DFT results

According to r2SCAN meta-GGA, EuTa₂O₆ (P4/mmm, No. 123) has a density of states within about 0.4 eV of the Fermi level of 0.991 states/eV per atom, a spin polarisation near the Fermi level of 93.43 % and a largest spin moment on one atom of 6.730 μB.
According to rVV10, Cl substituting for Br (Cl_Br) in Ca₃Cu₂O₄Br₂ (I4/mmm, No. 139) (25% Cl) has a density of states within about 0.4 eV of the Fermi level of 0.156 states/eV per atom.
According to MS-B86bl, Y₅HfP₆ (C2/m, No. 12) has a density of states within about 0.4 eV of the Fermi level of 0.174 states/eV per atom.
According to DFT (PBEsol), Y substituting for V in CV2 (P-3m1) (1 in 18) has a density of states within about 0.4 eV of the Fermi level of 0.688 states/eV per atom.
According to r2SCAN meta-GGA, a neutral missing Pd atom (v_Pd) (next to 8 Pd and 4 Sb) in Pd₅Cu₂Sb (C2/m, No. 12) (32-atom cell) has a density of states within about 0.4 eV of the Fermi level of 0.381 states/eV per atom.
According to r2SCAN meta-GGA, neutral Sc on the Rh site (Sc_Rh) (14-fold site) in ScRh₄Ga₃ (R3̄m, No. 166) (32-atom cell) has a density of states within about 0.4 eV of the Fermi level of 0.359 states/eV per atom.
At the SG4 level, a substitutional Ir atom (Ir_W) (12-fold site) in beta-W (1 in 32) shows a density of states within about 0.4 eV of the Fermi level of 0.492 states/eV per atom.
At the r2SCAN+D3(BJ) level, RuRh5Pd2 (I4/mmm) shows a density of states within about 0.4 eV of the Fermi level of 1.234 states/eV per atom.
According to optB86b-vdW, Sn3SiGe (Imma) has a density of states within about 0.4 eV of the Fermi level of 0.130 states/eV per atom.
According to HSE06 hybrid DFT, CoRh₂S₄ (Fd3̄m, No. 227) has a density of states within about 0.4 eV of the Fermi level of 0.505 states/eV per atom.
According to DFT (PBEsol), Ba₅Mg₄In₄ (C2/m, No. 12) (remark: doubtful: it relaxed to a cell whose proportions differ from the given one's by over 8%) has a density of states within about 0.4 eV of the Fermi level of 0.819 states/eV per atom, a shear modulus (Hill average) of 7.49 GPa, a Young's modulus (Hill average) of 20.53 GPa, an elastic constant C11 of 29.28 GPa, an elastic constant C12 of 25.13 GPa and an elastic constant C13 of 20.98 GPa.
According to HISS, Ni substituting for Fe (Ni_Fe) (site 2 of 2) in Mn₃Fe₄ (R3, No. 146) (1 in 20) has a density of states within about 0.4 eV of the Fermi level of 0.308 states/eV per atom, a spin polarisation near the Fermi level of -18.36 %, a net spin moment of the cell of 122.1 μB and a largest spin moment on one atom of 4.248 μB.
At the SOGGA level, Mg5RhHg (C2/m) shows a density of states within about 0.4 eV of the Fermi level of 0.430 states/eV per atom.
According to optPBE-vdW, Y3LuSi4 (Cm) has a density of states within about 0.4 eV of the Fermi level of 0.528 states/eV per atom and an energy of mixing from YSi and LuSi in the Cmcm structure of 4.717 meV/atom.
At the r2SCAN+rVV10 level, LaScNi₄ (F4̄3m, No. 216) shows a density of states within about 0.4 eV of the Fermi level of 0.645 states/eV per atom.
At the HSE06 hybrid DFT level, a neutral Ti-on-Ga antisite in TiRhPdGa (I-4m2) (32-atom cell) (remark: doubtful: the average over energy may be far from the value at the Fermi level itself, and can even change the other way) shows a density of states within about 0.4 eV of the Fermi level of 0.308 states/eV per atom.